1. Ca3Ti2O7 [Cmc21], Cl on O's site, site 8b at 0.2 0.19 0.52: DFT-HSE06 (0/+1) level relative to the valence band maximum 4.06 eV, (0/+1) level's depth below the conduction band minimum 0.00 eV